Computed values

Q: What does rev-vdW-DF2 give for the bond-breaking step CH3OH* → CH2OH* + hydrogen adatom on molybdenum (321) with a preadsorbed CH2CHCH2 density of 2.7 nm⁻² (1.11 nm² surface supercell) (remark: this method missed its lab check on clean surfaces' barriers; the layer rearranges into a higher form than its reference, and a lower one may exist; any barrier to entering the layer is left out)?
A: The transition-state energy relative to the gas-phase reactant is -0.05 eV.

Task: estimate the RPBE//rev-vdW-DF2 result for the reaction Rh(MeCp)(chd)* → Rh(chd)* + (MeCp)* on Rh(211) precovered with 11.2 H per nm² (1.78 nm² cell, chd: 1,3-cyclohexadiene) (remark: the top lies below the separated reactants or products).
Answer: transition-state energy relative to the gas-phase reactant 0.79 eV